## LaZrPd2 (P4/mmm), (110) surface, 9.5 Å film
r2SCAN results
specific surface energy: 1.03 J/m2